First-principles data

Q: What does DFT-PBEsol give for Ag2 Al1 Ti2 (I4/mmm, #139)?
A: The V/N is 16.4 A^3/atom.

Q: What does DFT-r2SCAN give for Hf2FeTe (P63/mmc)?
A: The V/N is 20.9 A^3/atom.